First-principles data

[EAM (force field)] Pd4Pt4Ag in I4/mmm: B_0 = 232 GPa
[GAM] Al2SnTe in I-42d (remark: without LO-TO splitting): maximum zone-center phonon frequency (no LO-TO splitting) = 318 cm-1
[HSEsol] Zn5S2Te3 in R3m: theoretical bandgap energy = 1.17 eV
[r2SCAN] Cs2RbAsF6 in Fm-3m, [110] axis strained uniaxially by +1.6% (remark: without LO-TO splitting): maximum zone-center phonon frequency (no LO-TO splitting) = 478 cm-1